Calculated properties

Crystal  Space group  Case  Functional  Lattice constant a [Å]  c-axis length [Å]  Calculated density [g/cm3]  Average distance from each atom to its closest neighbor [Å]  Distance from nickel to the closest atom in its first coordination shell [Å]  Longest Ni bond length in the first coordination shell [Å]
RuCoNi2Si8  R-3m  -1% uniaxial strain along [1-100]  GGA-PBEsol  3.786  38.03  5.261  2.317  2.322  2.349